DFT results

Q: What does HSE06 ΔSCF on r2SCAN+rVV10 geometries give for a surface O atom (bonded to H and Si, and to Hf of the adsorbate; level with the adsorbate-free surface's top heavy atom) beside the adsorbed product of the step O-Hf(C5H5)(NMe2)2* + NH3 → O-Hf(NH2)(NMe2)2* + CpH (earlier: HfCp(NMe2)3 binds at O-H and loses NMe2 as HNMe2) on α-cristobalite SiO2(101) with 4.9 single silanols per nm² (coverage 0.61 per nm²) (remark: its lab check passed, but had no case like this; the product may have lower forms)?
A: The oxygen 1s ionisation energy referred to the adsorbate-free surface's vacuum level after calibration against a single measured line is 538.96 eV and the O 1s core-level shift with respect to the substrate line is 1.01 eV.

Q: What does HSE06 ΔSCF on r2SCAN+rVV10 geometries give for a surface O atom (bonded to 2 Al, and to Si of the adsorbate; accepting an H bond from O; 0.2 Å above the adsorbate-free surface's top heavy atom) beside the adsorbed product of the step O-H* + Si(nPr)Cl3 → O-Si(nPr)Cl2* + HCl on α-Al₂O₃ (0001) (hydroxylated, bridging OH: 15.3 nm⁻²) (at a coverage of 0.73/nm²) (remark: its lab check passed, but had no case like this; the product may have lower forms)?
A: The oxygen 1s ionisation energy referred to the adsorbate-free surface's vacuum level after calibration against a single measured line is 535.15 eV and the O 1s core-level shift with respect to the substrate line is 0.99 eV.